First-principles data

tetragonal GeBiSbTe4 (space group I-4m2, #119); SevenNet-0 (machine-learned potential); lowest optical phonon at the zone centre (negative if imaginary): -80.99 cm⁻¹
ordered In<sub>0.625</sub>Al<sub>0.375</sub>P<sub>0.5</sub>As<sub>0.5</sub> (space group Cm); PBEsol; lowest optical phonon at the zone centre (negative if imaginary): 43.02 cm⁻¹